Formula; Case; Theory; Remark; Energy of reaction of ½F2 with the oxygen vacancy of charge 0 to give a filled site of charge +1 (Fermi level at the bottom of the conduction band, negative if energetically favourable) [eV]; Energy of reaction of ½F2 with the oxygen vacancy of charge +2 to give a filled site of charge +1 (Fermi level at the bottom of the conduction band, negative if energetically favourable) [eV]
F_O in low-density a-InGaZnO4 (5.24 g/cm³); O site, original bond lengths 1.87 Å (Ga), 2.11 Å (In), 2.15 Å (In); DFT-HSE06; "a learned potential made the glass; not checked against measurements; one site in one model"; -3.74; -4.41
single F-for-O substitution in an amorphous oxide with cation composition In:Ga:Zn = 1:3:2; O site, first coordination shell in the undefected structure: 2 Ga (1.82, 1.88 Å) + 1 Zn (1.94 Å); DFT-HSE06; "a learned potential made the glass; not checked against measurements; one site in one model"; -3.84; -5.17